DFT results

GaO (space group P63/mmc) was studied in r²SCAN with independent particles and HSE06's gap, where absorption reaches 1 per μm (remark: by direct transitions alone, 0.28 eV above the indirect gap), where its photon energy at which absorption reaches 1 per μm equals 2.50 eV.

Within r²SCAN+rVV10 with independent particles and HSE06's gap, where absorption reaches 1 per μm, RbKTe₂ (space group P-62m) (remark: by direct transitions alone, 1.91 eV above the indirect gap) is found to have a photon energy at which absorption reaches 1 per μm of 2.92 eV.